Zn3SSe2 (P3m1), (11-20) surface, 6.0 Å film by PBE+D4 (remark: doubtful: it includes the strain energy of another functional's geometry) → surface energy σ 0.57 J m-2
ZrTa4C5 (Immm), (010) surface, 6.8 Å film by PBE → surface energy σ 1.53 J m-2
WAs (P63mc), (10-10) surface, 7.9 Å film by PET-OMAD-S (machine-learned potential) → surface energy σ 0.16 J m-2
LaNiZn (P-62m), (10-10) surface, 6.3 Å film by LDA (remark: doubtful: it includes the strain energy of another functional's geometry) → surface energy σ 1.40 J m-2
orthorhombic ordered NbAs0.5P0.5 (No. 44), (0 1 0) surface plane, 8.5 Å thick film by WC (remark: doubtful: it includes the strain energy of another functional's geometry) → surface energy σ 2.78 J m-2
tetragonal ordered Hf0.5Zr0.5N (No. 123), (1 1 0) surface plane, 11.3 Å thick film by PBE (remark: doubtful: it includes the strain energy of another functional's geometry) → surface energy σ 1.32 J m-2
TaNbAsP (Imm2), (010) surface, 5.2 Å film by PET-OMat-S (machine-learned potential) → surface energy σ 2.40 J m-2
ThCr2Si2-type BaRh2As2 (I4/mmm), (101) surface, 11.5 Å film by PBEsol → surface energy σ 0.96 J m-2